We ran r2SCAN on rhombohedral Rb4NaPu3O8 [R-3m] and found that its magnitude of the Pu spin magnetic moment with spin-orbit coupling is 3.70 μ_B and its net spin moment with SOC is 12.54 μB per formula unit.
We ran r2SCAN+U on Li4PbCoO6 [C2] and found that its magnitude of the Co spin magnetic moment with spin-orbit coupling is 1.06 μ_B.
When orthorhombic TlCdCrF6 [Imma] is calculated with r2SCAN+U, the magnitude of the Cr spin magnetic moment with spin-orbit coupling is 2.39 μ_B.
When tetragonal La2ScSnO [P4/mmm] is calculated with r2SCAN, the magnitude of the Sc spin magnetic moment with spin-orbit coupling is 0.16 μ_B.
We ran r2SCAN+rVV10 on Mn2GeTe4 olivine and found that its magnitude of the Mn spin magnetic moment with spin-orbit coupling is 4.36 μ_B.
We ran r2SCAN on tetragonal LiCeOTe [P4/nmm] and found that its magnitude of the Ce spin magnetic moment with spin-orbit coupling is 0.93 μ_B.
We ran r2SCAN on rhombohedral Th5Np3S8 [R-3m] and found that its magnitude of the Np spin magnetic moment with spin-orbit coupling is 3.46 μ_B and its net spin moment with SOC is 12.04 μB per formula unit.
We ran r2SCAN on Mn4AuAlC2 [P-6m2] and found that its magnitude of the C spin magnetic moment with spin-orbit coupling is 0.29 μ_B.